AgCu2Sc3Se6 [No. 157], temperature: 900, bands: hse06, carriers: holes, doping: 19; phonons at Γ and the response to a field (r2SCAN); low-frequency dielectric constant used as input to AMSET 21.0; effective polar-mode energy E_po 29 meV
niobium nitride [No. 166]; PBEsol; computed energy band gap 0.00 eV [experimental value: NbN (phase not stated): band gap = 0 eV (a metal, no gap)]
Y2Hf3N6 [C2/m], temperature: 300; Boltzmann equation in the hybrid HSE06; orientation-averaged phonon thermal conductivity at room temperature calculated with the HSE06 hybrid functional 3.98 W/(m·K); κ_L along the lowest-κ direction at room temperature (HSE06, BTE) 3.46 W/(m·K); lattice thermal conductivity anisotropy ratio κ_max/κ_min at room temperature (BTE, HSE06) 1.39; mean fractional phonon linewidth ⟨Γ/ω⟩ at room temperature from HSE06 3.0 %; HSE06 BTE fraction of phonon thermal conductivity arising from intermode tunneling at room temperature 10.53 %
Lu2Sc3O7 [C2/m]; r²SCAN; magnetic moment 0.00 μB per atom